Simulation summary

[GGA-PBEsol] hydroxylated α-cristobalite SiO2(101) (single silanols, 4.9 OH/nm²), band of the bend of NH bonded to Hf and N (mixed with the twist of NH2 bonded to Hf and N; the higher in wavenumber of 2 such; one mode per cell) at the reacting site after the step O-HfCl3* + N2H4 → O-HfCl2(NHNH2)* + HCl (earlier: HfCl4 binds at O-H and loses Cl as HCl), cell area 1.6 nm² (remark: not checked against measurements; the product may have lower forms): infrared band strength per cell for out-of-plane polarisation = 5.4 km/mol